rhombohedral Bi₂LaKO₆ (R3) by DFT (r2SCAN) -> largest coupling k² of a plate's longitudinal thickness vibration 14.9 %, largest longitudinal piezoelectric strain coefficient d 28.8 pC/N, largest longitudinal piezoelectric stress coefficient 2.26 C/m², largest longitudinal piezoelectric voltage coefficient g 81.8 mV m/N, hydrostatic piezoelectric coefficient 19.7 pC/N, largest piezoelectric shear coefficient of any cut 26.1 pC/N